compound  symmetry  case  functional  remark  result
monoclinic YRuO$_4$(001)  P2$_1$/c  slab thickness = 7.2 Å  r²SCAN  -  average nearest-neighbor distance 1.939 Å; vertical distance between the film's topmost and bottommost nuclei 6.459 Å; shortest interatomic distance 1.809 Å
orthorhombic HfCoSi  Pnma  Bi-on-Co substitution, 1 in every 8 substituted  r²SCAN  -  lattice constant a 6.457 Å; b-axis length 3.819 Å; c-axis lattice parameter 7.246 Å; ⟨d⟩ from the doped site to its 4 NNs 2.690 Å; lattice volume change on a per-atom basis 4.731 %
L12 Pt3Sn  Pm-3m  Re substituting for Sn, 1 in 8  OFR2  doubtful  net magnetic moment of the simulation cell (spin only) 2.175 μB
Ba3Mg2Zn  P4/mmm  Cd substituting for Zn, 1 in 4  HSE03  -  average DOS within approximately ±0.4 eV of the Fermi level 0.816 states/eV per atom
trigonal CsNaCd$_2$Sb$_2$  P-3m1  Ge-on-Sb substitution, 1 in every 8 substituted  HSEsol  -  average DOS within approximately ±0.4 eV of the Fermi level 0.217 states/eV per atom
trigonal W$_2$TiMoS$_8$  P3m1  neutral H in an interstitial position, periodic cell with 48 atoms  LDA  -  average DOS within approximately ±0.4 eV of the Fermi level 0.156 states/eV per atom
monoclinic Rh$_5$Cu  C2/m  -  r²SCAN+D3(BJ)-ATM  -  V/N 13.4 Å^3/atom
rhombohedral ordered Zr$_{0.8}$Ti$_{0.2}$N  R-3m  -  PBEsol  -  enthalpy of formation -1.94 eV/atom
trigonal TiMo$_3$Ga$_2$C$_2$  P3m1  neutral Ga-on-Mo antisite defect (site 3 of 3), pure-element reservoirs, 32-atom supercell  PBEsol  -  E$_{form}$ 2.47 eV
TaNbMoWSe8  Pm  -  HSE06+D3(BJ)  doubtful: it includes the strain energy of another functional's geometry  energy of mixing ΔE$_{mix}$ (reference states: Nb$_2$MoWSe$_8$ and Ta$_2$MoWSe$_8$, both in space group Pm) -2.572 meV/atom
tetragonal Y$_5$InSe$_4$  I4/m  neutral Y self-interstitial, pure-element reservoirs, 30-atom supercell  r²SCAN+SOC  doubtful: it includes the strain energy of another functional's geometry  E$_{form}$ 4.81 eV
PdAu7  Fm-3m  Ni substituting for Pd, 1 in 4  LDA  doubtful: it includes the strain energy of another functional's geometry  substitution energy E$_{sub}$ 0.75 eV
monoclinic Ca$_3$Ag$_2$F$_8$(100)  P2/m  slab thickness = 13.3 Å  HSE06  doubtful: the cell may not be fully relaxed  theoretical direct band gap 3.901 eV
tetragonal Pt$_3$Al  I4/mcm  -  OFR2  -  average DOS within approximately ±0.4 eV of the Fermi level 0.502 states/eV per atom
orthorhombic ScAuSnS$_4$  Imma  -  MACE-MPA-0+D3(BJ) (machine-learned potential)  -  V/N 21.5 Å^3/atom
tetragonal BaMg$_2$Si$_2$  I4/mmm  Al-on-Mg substitution, 1 in every 10 substituted  r²SCAN  -  substitution energy E$_{sub}$ 0.35 eV
monoclinic Au$_4$Ag  C2/m  In-on-Au substitution, 1 in every 24 substituted  r²SCAN+D3(BJ)  -  average DOS within approximately ±0.4 eV of the Fermi level 0.263 states/eV per atom
monoclinic NiNb$_2$S$_6$  C2/m  neutral Nb self-interstitial, periodic cell with 27 atoms  r²SCAN+rVV10  -  max. displacement of host atoms 0.125 Å
monoclinic Ti$_2$Pt$_3$Zn(100)  C2/m  slab thickness = 8.2 Å  SOGGA  -  WF 4.17 eV
monoclinic YSc$_5$P$_6$  C2/m  -  PET-MAD-S 1.6 (machine-learned potential)  -  softest optical mode frequency at q = 0 (negative if unstable) 140.6 1/cm
tetragonal BaLaFeO$_4$(100)  I4mm  slab thickness = 7.5 Å  r²SCAN  -  average nearest-neighbor distance 2.117 Å; vertical distance between the film's topmost and bottommost nuclei 6.336 Å; shortest interatomic distance 1.876 Å
monoclinic BiSb$_2$GaTe$_6$  Cm  nanosheet, 1L  r²SCAN+D3(BJ)  -  energy of cleavage 0.32 J/m2
rhombohedral CaIn$_2$TiO$_6$  R3  Hg-on-In substitution (site 2 of 2), 1 in every 14 substituted  r²SCAN  -  net magnetic moment of the simulation cell (spin only) 1 μB; maximum local spin moment 0.167 μB
hexagonal MoRu$_4$Co(11-20)  P-6m2  slab thickness = 6.7 Å  PBEsol  -  theoretical E$_{gap}$ 0.00 eV
tetragonal LaPtBN(100)  P4/nmm  slab thickness = 9.5 Å  HSE06  -  WF 3.03 eV
Sr2Sb  I4/mmm  (100) surface, 7.4 Å film  LDA  -  theoretical E$_{gap}$ 0.00 eV
orthorhombic ordered HgSe$_{0.25}$Te$_{0.75}$  Pmn2$_1$  neutral vacant Te site (site 2 of 2), periodic cell with 32 atoms  HSE06  -  theoretical widest band gap in the vicinity of the Fermi level 0.586 eV; theoretical HOMO-LUMO gap 0.586 eV
Ni5Si2  Cccm  -  PET-OMat-S (machine-learned potential)  -  V/N 11.1 Å^3/atom
orthorhombic FeCo$_6$Ga$_5$(010)  Cmmm  slab thickness = 6.0 Å  r²SCAN  doubtful  WF 4.69 eV
tetragonal EuCu$_2$Ga$_2$  P4/nmm  -  HISS  -  average DOS within approximately ±0.4 eV of the Fermi level 0.436 states/eV per atom; spin polarization near E$_F$ -3.27 %; maximum local spin moment 7.010 μB
tetragonal AlHfNbO$_6$  P4$_2$nm  -  MACE-MPA-0 (machine-learned potential)  -  C$_{44}$ 105.0 GPa; ν$_H$ 0.282; longitudinal acoustic velocity (polycrystalline average) 7.199 km s⁻¹; isotropic aggregate V$_S$ 3.968 km s⁻¹; Debye temperature from elastic constants 585.8 K
tetragonal CaPd$_2$PAs  I4mm  -  rMS-RPBEl  doubtful: it includes the strain energy of another functional's geometry  enthalpy of formation -0.79 eV/atom